{"compound": "VSn₂S₆", "space_group": "R-3, #148", "method": "BEEF-vdW", "volume [Å³/atom]": 23.8}
{"compound": "HfTiC2", "space_group": "P4/nmm", "system": "neutral C vacancy (next to 1 Hf and 5 Ti), 32-atom cell", "method": "WC", "density of states within about 0.4 eV of the Fermi level [states/eV per atom]": 0.229}
{"compound": "BiAsS₃(001)", "space_group": "Pnma, #62", "system": "13.0 Å thick film", "method": "HSE", "theoretical smallest direct gap [eV]": 1.652}
{"compound": "Li₄CuNBr₂", "space_group": "Immm, #71", "system": "Te_{Br} center, 1 out of 10", "method": "MACE-MPA-0 (machine-learned potential)", "substitution energy [eV]": 1.39}